{"formula": "β-Si3N4", "sg": "P63/m", "case": "C on Si's site next to a vacancy of N, charge +3, Cs symmetry", "xc": "RPBE at r2SCAN's lattice", "interatomic distance d_C–N from the defect C, averaged over 3 adjacent N atoms [Å]": 1.394}